Formula, Symmetry, Case, Theory, Average DOS within approximately ±0.2 eV of the Fermi level [states/eV per atom]
Zr2CS MAX phase, P63/mmc, "(11-20) surface, 8.5 Å film", r2SCAN, 0.481